Crystal	Symmetry	System	measured	Theory	Remark	Work function [eV]
gold (Au)	C2/m	(110) face, 9.9 Å film	Au (fcc, Fm-3m): work function 5.2 eV (single crystal, (110) face)	LDA	doubtful	5.68